Computed values

Within DFT-r2SCAN, Ga3IrSc2 (P63/mmc) is found to have a bulk modulus B0 of 133 GPa. Within DFT-r2SCAN, Ca4IrSn (C2/c) is found to have a mean atoms-in-molecules (AIM) basin volume for Ca of 17.7 Å3, a mean atoms-in-molecules (AIM) basin volume for Ir of 40.8 Å3 and a mean atoms-in-molecules (AIM) basin volume for Sn of 66.6 Å3. Ba2Cl7Sc (P21) was studied in r2SCAN+rVV10, where its energy above the convex hull equals 8 meV atom⁻¹, its crystal binding energy relative to isolated atoms equals 4.60 eV per atom and its crystal density equals 3.43 g/cm3. Within DFT-r2SCAN, O4RhSb (Pnc2) is found to have a formation energy per atom of -1.28 eV per atom. BrCs5H4 (C2/m) was studied in DFT-HSE06, where its calculated lowest direct bandgap equals 3.86 eV and its calculated SOC-corrected band gap equals 3.86 eV. BaCaMnTe3 (Cmcm) was studied in r2SCAN+rVV10, where its elastic constant C11 equals 66.5 GPa, its elastic constant C12 equals 26.6 GPa, its elastic constant C13 equals 14.8 GPa, its elastic constant C22 equals 49.4 GPa, its elastic constant C23 equals 15.7 GPa and its elastic constant C33 equals 51.5 GPa. Cl6Fr2NaPu (Fm-3m) was studied in r2SCAN+rVV10, where its net spin moment equals 0.00 μB per atom. AuCaSb (P63mc) was studied in DFT-r2SCAN, where its color coordinate L* equals 81, its CIE a* equals -4, its CIELAB yellow-blue coordinate b* equals 3 and its C* equals 5.